First-principles data

1. Ta [Im-3m], W on Ta's site next to a vacancy of Ta, in the lowest form on its migration path: RPBE (remark: the same calculation in PBEsol missed its lab check) relaxation volume -10.7 Å³
2. alpha-quartz silicon dioxide, N interstitial, charge 0, spin 1/2, about C1 symmetry, nucleus: Si with 4 O at 1.61 Å, 4.23 Å from the atom with the most spin: r2SCAN on HSE06 geometries (remark: the isotropic part lacks core polarization) isotropic ²⁹Si hyperfine coupling a -0.68 MHz, axial ²⁹Si hyperfine coupling b (A∥ = a + 2b) -0.19 MHz
3. H-transfer step from adsorbed CH3CHCHC to the Co(0001) surface, CH3CHCHC* → CH3CCHC* + H*: RPBE//rev-vdW-DF2 (remark: not checked against measurements) reaction energy (each species adsorbed separately) 0.09 eV
4. c-boron nitride, F incorporated on the N sublattice, defect charge +2, concentration 1e20 cm⁻³, carrier-phonon scattering not included: HSE06 (partly with r2SCAN force constants) + T-matrix and Boltzmann transport (remark: the same calculation in r2SCAN missed its lab check on dopants that give free carriers; the defect's scattering is probably a little low) mean phonon-defect scattering rate (3 THz) 0.94 ns⁻¹, mean phonon-defect scattering rate (4 THz) 5.1 ns⁻¹, mean phonon-defect scattering rate (6 THz) 680 ns⁻¹, mean phonon-defect scattering rate (8 THz) 23 ns⁻¹, mean phonon-defect scattering rate (12 THz) 40 ns⁻¹, mean phonon-defect scattering rate (16 THz) 100 ns⁻¹
5. SrTiO3 perovskite (1 W_Ti + 1 Sr vacancy per 8 f.u.), lowest arrangement found, stress-free, space group R3, pseudocubic axes a ≤ b ≤ c: DFT (LDA) (remark: not checked against measurements; omits the quantum motion that keeps real SrTiO3 non-polar; includes local shifts around the defects) mean polar displacement of Ti along a 0.050 Å, mean polar displacement of Ti along b 0.050 Å, mean polar displacement of Ti along c 0.050 Å
6. OH-terminated amorphous HfO2 (6.7 OH nm⁻²), band of the bend of OH bonded to two Hf (the highest in wavenumber of 5 such; one mode per cell), supercell cross-section 1.2 nm²: r2SCAN+rVV10 (remark: such values missed their lab check in r2SCAN+rVV10; one small patch, and a learned potential made the glass) harmonic wavenumber 1318 cm-1, harmonic wavenumber with D in place of H 955 cm-1
7. amorphous InGaZnO4, O atom (bonded to 1 In, 1 Ga and 1 Zn; 2.99 Å from the defect) at interstitial H (charge -1; as a hydroxyl; nearest metals Zn at 2.2 Å, Zn at 2.4 Å, In at 2.8 Å, Ga at 2.9 Å and Zn at 3.1 Å): DFT-r2SCAN (remark: such values missed their lab check; a learned potential made the glass; metals trap two of the electrons, and in HSE06 such forms are almost never as stable as charge +1; includes a lasting rearrangement of the glass) quadrupole coupling C_Q of ¹⁷O 4.18 MHz, field-gradient asymmetry η 0.63
8. surface decomposition of AlH2* to AlH* + H* on the Al termination of RuAl(100): harmonic transition-state theory on rev-vdW-DF2 (remark: this method missed its lab check on barriers) log10 of the forward rate constant in s⁻¹ (200 °C) 4.4, log10 of the forward rate constant in s⁻¹ (300 °C) 5.9, log10 of the forward rate constant in s⁻¹ (400 °C) 7.0, log10 of the backward rate constant in s⁻¹ (300 °C, per site at unit coverages) 9.8
9. Σ51 (117)[1-10] symmetric tilt grain boundary in fcc Ir: PBEsol+SOC + Landauer transport (remark: the same calculation in r2SCAN missed its lab check) specific resistance 0.638 fΩ m², mean electron reflection probability 55.3 %, Landauer conductance per area 0.8671 ×10¹⁵ S/m²
10. Lu6MoSb2 [P-62m], structure optimized with r2SCAN: r2SCAN + Boltzmann transport with a constant mean free path (remark: not checked against measurements; without dispersion, so weakly bound layers or chains may lie too far apart) transverse orbital magnetoresistance Δρ/ρ (averaged over three axes, with field times mean free path at 100 T nm) 4.3 %, transverse orbital magnetoresistance Δρ/ρ (averaged over three axes, with field times mean free path at 1000 T nm) 170 %, longitudinal orbital magnetoresistance Δρ/ρ (averaged over three axes, with field times mean free path at 100 T nm) 1.6 %, longitudinal orbital magnetoresistance Δρ/ρ (averaged over three axes, with field times mean free path at 1000 T nm) 28 %
11. a Ge dangling bond (backed by three Ge) near the interface of GeO2 on Ge(001) (model 2), 2.3 Å into the Ge from interface 1: TASK (remark: one site in one model; shallow levels aren't counted) stable charge across the gap of Ge -1 e
12. alpha-Al2O3 [R-3c], Mg on Al's site next to interstitial H, charge +1, spin 1/2, about C1 symmetry, nucleus: Al with 6 O at 1.84 to 2.05 Å, 1.99 Å from the atom with the most spin: r2SCAN on HSE06 geometries (remark: this charge is never the stable one; the isotropic part lacks core polarization) isotropic ²⁷Al hyperfine coupling a -12.2 MHz, axial ²⁷Al hyperfine coupling b (A∥ = a + 2b) 0.71 MHz
13. isolated neutral Ge–Au atom pair, lowest electronic state found, relative to the separated-atom limit: scalar-relativistic r2SCAN (remark: not checked against measurements) interaction energy (1.4 Å apart) 29.25 eV, interaction energy (1.5 Å apart) 16.99 eV, interaction energy (1.6 Å apart) 9.165 eV, interaction energy (1.8 Å apart) 1.025 eV, interaction energy (2 Å apart) -2.086 eV, interaction energy (2.2 Å apart) -3.049 eV
14. gas-phase dissociative electron attachment e⁻ + PH2(tBu) → PH2⁻ + tBu: r2SCAN-D4//ωB97X-D3(BJ) (remark: not checked against measurements) thermochemical threshold energy at 0 K 1.29 eV
15. clean Ru(0001) surface, gain peak (mostly the C-H stretch of CH3 bonded to N; the 4th highest in wavenumber of 4 such) in the infrared difference spectrum (after less before, reacting groups only, field normal to the surface, 20 cm-1 line width) of the step Hf(NMe2)4 → Hf(NMe2)3* + NMe2*, supercell cross-section 1.0 nm²: r2SCAN+rVV10 (remark: not checked against measurements; the product may have lower forms) infrared intensity gained (per cell, as that of one line of the same height) 1.3 km/mol
16. N2O adsorbed on the hydroxylated bixbyite Y2O3 (111) surface (3.1 bridging OH nm⁻²), intact molecule, surface coverage 0.52 nm^-2: rev-vdW-DF2//r2SCAN+rVV10 (remark: not checked against measurements) adsorption energy (negative if bound) -0.27 eV
17. K2SnBi [Pbcm], r2SCAN structure, axes c < a < b: DFT-PBEsol (remark: without dispersion, so weakly bound layers or chains may lie too far apart) ballistic conductance per area (across the (001) plane) 0.194 ×10¹⁵ S/m², ballistic conductance per area (across the (100) plane) 0.0339 ×10¹⁵ S/m², ballistic conductance per area (across the (010) plane) 0.0395 ×10¹⁵ S/m², ballistic conductance per area (across the (110) plane) 0.0369 ×10¹⁵ S/m², ballistic conductance per area (across the (101) plane) 0.146 ×10¹⁵ S/m², ballistic conductance per area (across the (011) plane) 0.177 ×10¹⁵ S/m²
18. polar orthorhombic (Pca21) HfO2 with Zr on 50% of the cation sites, zero stress, single Hf16Zr16O64 SQS cell, homogeneous polarization switching with polar and spacer layers interchanged: DFT-r2SCAN (remark: not checked against measurements) energy of the reversed state relative to the start, with the dopants left in place 0.1 meV per formula unit, spontaneous polarization (half the charge switched along c) 52.0 μC/cm²
19. surface decomposition of SiClF3* to SiF3* + Cl* on the Si termination of TaSi2(10-12): RPBE//rev-vdW-DF2 energy of the transition state relative to the gas-phase reactant 0.86 eV
20. exchange reaction HfF4(g) + SiH2Cl2(g) → HfClF3(g) + SiH2ClF(g): PBE0-D3(BJ)//ωB97X-D3(BJ) (remark: not checked against measurements) reaction enthalpy at 298 K -19.7 kJ/mol
21. α-zirconium diantimonide, r2SCAN-optimized geometry with lattice parameters c < a < b: r2SCAN+SOC ballistic conductance per area (across the (111) plane) 0.0848 ×10¹⁵ S/m²
22. pristine (100) surface of TiN, reaction MoCl5 → MoCl4* + Cl* at a full inhibitor layer of ethanol (bound by EtOH → C2H5O* + ½ H2; 6.7 per nm²), less one molecule per cell,, 1.78 nm² surface unit cell, gas-phase pressure of 10 Pa: transition-state theory on r2SCAN+rVV10 (remark: not checked against measurements; from a constrained structure, not a true saddle; with estimated vibrations) log10 of the prefactor of the reaction from the adsorbed state in s⁻¹ (400 °C) 13.2, log10 of the rate constant of the reaction from the adsorbed state in s⁻¹ (400 °C) 5.3
23. gas-phase ion-pair formation e⁻ + Si(CH2SiMe3)(OMe)3 → Si(CH2SiMe3)(OMe)2⁺ + OCH3⁻ + e⁻: ωB97M-V//ωB97X-D3(BJ) (remark: not checked against measurements) thermochemical threshold energy at 0 K 9.22 eV
24. initial complex formed between TaF5 and H2O2 in the gas phase before protolytic cleavage to Ta(OOH)F4 and HF, S = 0: ωB97X-D3(BJ) entropy at 298 K and 1 bar relative to the separated reactants -151.1 J/(mol K), total Hirshfeld charge on the first reactant's atoms -0.20 e
25. Ga dangling bond with two As and one O back-bond near the Al2O3/Ga-terminated GaAs(001) interface, 0.8 Å into the GaAs from interface 1, the upper cation-terminated (001) face of GaAs against Al2O3, total charge 0, reaction: Ga• + HF → Ga-F + H: DFT-r2SCAN (remark: one path at one site in one model; the released atom ends up bonded, not free; the start is hardly a minimum; only H's modes are counted, with one too many at the saddle; not checked against measurements) zero-point correction to the forward barrier (with hydrogen) -0.020 eV, zero-point correction to the forward barrier (with deuterium) -0.014 eV, zero-point correction to the reverse barrier (with hydrogen) -0.068 eV, zero-point correction to the reverse barrier (with deuterium) -0.048 eV, zero-point correction to the reaction energy (with hydrogen) 0.048 eV, zero-point correction to the reaction energy (with deuterium) 0.034 eV
26. reaction SiH2(OH)-SiH2OH + HF (Si-Si cleavage, aqueous, Si cluster model), 3 extra explicit H2O, [etchant] = 1 M, associative pathway: ωB97M-V/SMD//B3LYP-D4 (remark: this method missed its lab check) Gibbs energy of the product complex relative to the separated reactants (25 °C) -117.5 kJ/mol
27. F on O's site in amorphous In-Ga-Zn oxide (In:Ga:Zn = 2:3:1), at an O site originally bonded to Ga at 1.84 Å, Ga at 1.85 Å, In at 2.16 Å, Fermi level at the conduction band minimum, against ½F2 and ½O2: DFT-r2SCAN (remark: a learned potential made the glass; not checked against measurements; one site in one model; the ion has left its site, so it's more like an interstitial near a neutral vacancy) formation energy (charge -1) 1.19 eV
28. the gas-phase dissociative ionization e⁻ + SbOF → SbF + O⁺ + 2 e⁻: r2SCAN-D4//ωB97X-D3(BJ) (remark: not checked against measurements) thermochemical threshold energy at 0 K 18.43 eV
29. surface decomposition of SiBr2CH3* to SiBrCH3* + Br* on the Si termination of Mo3Si(110): optB88-vdW//rev-vdW-DF2 (remark: not checked against measurements) reaction energy (each species adsorbed separately) 0.02 eV
30. C1 (CaF2-type) CoSi2 with Ni substituted on Co sites at the Σ11 (113)[1-10] symmetric tilt grain boundary, most stable site, solute coverage of 1 atom per 0.94 nm²: DFT-r2SCAN shortest Ni-Si distance from the solute 2.33 Å, shortest Ni-Co distance from the solute 2.52 Å, Bader charge of the Ni solute -0.93 e, Voronoi volume of the Ni solute 11.1 Å³
31. a shorted capacitor of polar (Pca21) HfO2 (111) between Rh(111) electrodes, 6 cation planes thick, fcc Rh strained to fit the film, abrupt single-domain model, polarization counted from cubic fluorite: r2SCAN+rVV10 (remark: not checked against measurements) lower principal strain of the electrode to fit the film (positive if tensile) 0.0 %, higher principal strain of the electrode to fit the film (positive if tensile) 2.7 %
32. amorphous In-Zn oxide (In:Zn = 1:3), O atom (bonded to 1 In and 3 Zn; 3.58 Å from the defect) at interstitial H (charge +1; as a hydroxyl; nearest metals Zn at 2.5 Å, Zn at 2.5 Å, Zn at 2.6 Å, Zn at 2.6 Å and Zn at 2.6 Å): DFT-r2SCAN (remark: not checked against measurements; a learned potential made the glass; includes a lasting rearrangement of the glass; without the cell's charged background, about 0.2 eV higher per unit of positive charge; with the core hole its sign may differ) initial-state O 1s binding-energy shift (relative to its element's mean in the defect-free film) 0.21 eV, initial-state O 1s binding-energy shift (relative to the same atom without the defect) -0.23 eV